First-principles data

Crystal & Space group & Functional & Result \\
\hline
Y$_{2}$Ru$_{3}$Ge & R$\bar{3}$m & r²SCAN + spin-orbit coupling & magnetocrystalline anisotropy K 1.55 MJ/m³; magnetocrystalline anisotropy (MCA) 0.34 meV per magnetic atom; anisotropy field 17 T; magnetic hardness parameter 6.11; upper bound on (BH)_max 10 kJ/m³ \\
VNi$_{4}$Ir & C2/m & r²SCAN + spin-orbit coupling & magnetocrystalline anisotropy K 2.63 MJ/m³; magnetocrystalline anisotropy (MCA) 0.28 meV per magnetic atom \\
V$_{5}$Mn & C2/m & r²SCAN + spin-orbit coupling & magnetocrystalline anisotropy K 0.0067 MJ/m³; magnetocrystalline anisotropy (MCA) 0.0011 meV per magnetic atom \\
Fe$_{2}$As$_{3}$Se & Pm & r²SCAN + spin-orbit coupling & magnetocrystalline anisotropy K 0.080 MJ/m³; magnetocrystalline anisotropy (MCA) 0.024 meV per magnetic atom \\
Zr$_{3}$NbFe$_{8}$ & R3m & r²SCAN + spin-orbit coupling & magnetocrystalline anisotropy K 0.022 MJ/m³; magnetocrystalline anisotropy (MCA) 0.0030 meV per magnetic atom \\
Co$_{5}$Ni$_{5}$Pt$_{2}$ & C2/m & r²SCAN + spin-orbit coupling & magnetocrystalline anisotropy K 1.19 MJ/m³; magnetocrystalline anisotropy (MCA) 0.10 meV per magnetic atom; anisotropy field 2.6 T; magnetic hardness parameter 1.04; upper bound on (BH)_max 274 kJ/m³ \\
TlGeVBr$_{6}$ & P312 & r²SCAN + spin-orbit coupling & magnetocrystalline anisotropy K -0.20 MJ/m³; magnetocrystalline anisotropy (MCA) -0.37 meV per magnetic atom \\
NbCoRh & Ima2 & r²SCAN + spin-orbit coupling & magnetocrystalline anisotropy K 0.21 MJ/m³; magnetocrystalline anisotropy (MCA) 0.054 meV per magnetic atom \\